Computed values

| formula | system | theory | remark | result |
|---|---|---|---|---|
| TiN(111) with a complete NH monolayer at the would-be N positions | C atom (in C6H18N3Ti; bonded to 3 H and N; one of 2 alike) of the adsorbed product of the step N-Ti(NEtMe)3* + NH3 → N-Ti(NH2)(NEtMe)2* + HNEtMe (earlier: Ti(NEtMe)4 binds at N-H and loses NEtMe as HNEtMe), coverage 1.08 per nm² | RPBE ΔSCF on r2SCAN+rVV10 geometries | not checked against measurements; an idealized termination; the product may have lower forms; the hole is probably overscreened in this small cell | core-level C 1s binding-energy shift (relative to C bonded to 3 H and N in gaseous Ti(NEtMe)4, a mean over 4 such atoms, after adding the adsorbate-free surface's work function) -2.42 eV |
| reaction (Cp)* → cyclo[CCHCHCHCH]* + H* on Sc/Si-terminated ScSi(010) (axes c < a < b) | - | harmonic transition-state theory on r2SCAN+rVV10//rev-vdW-DF2 | the same calculation in rev-vdW-DF2 missed its lab check on barriers | base-10 logarithm of the forward reaction rate constant in s⁻¹ at 200 °C -3.5; base-10 logarithm of the forward reaction rate constant in s⁻¹ at 300 °C -0.7; base-10 logarithm of the forward reaction rate constant in s⁻¹ at 400 °C 1.3; log10 of the reverse rate constant in s⁻¹ at 300 °C, per site at unit coverages 2.3 |